DFT results

MoCr47C48 (P-62m, No. 189) / r2SCAN, from the elastic constants / polycrystalline P-wave velocity VP 10.36 km/s / vt (polycrystal) 6.26 km/s / θD from the elastic constants Cij 1016 K
AgIn2AsSe2 (I-4m2, No. 119) / r2SCAN+rVV10, from the elastic constants / polycrystalline P-wave velocity VP 3.68 km/s / vt (polycrystal) 1.69 km/s / θD from the elastic constants Cij 185 K
Sc4Al2O (I4/mmm) / r2SCAN+rVV10, from the elastic constants / polycrystalline P-wave velocity VP 6.65 km/s / vt (polycrystal) 3.49 km/s / θD from the elastic constants Cij 409 K
Pb8Ge7VF48 (P-1, No. 2) / r2SCAN, from the elastic constants / polycrystalline P-wave velocity VP 2.55 km/s / vt (polycrystal) 1.54 km/s / θD from the elastic constants Cij 187 K